Computed values

| crystal | method | remark | zero-frequency dielectric constant |
|---|---|---|---|
| amorphous Al0.82Zr0.18OxNy (N/(N+O) = 0.16) | r²SCAN | a learned potential made the glass | 12.1 |
| amorphous Si0.65B0.35OxNy (N/(N+O) = 0.42) | r²SCAN | a learned potential made the glass | 4.84 |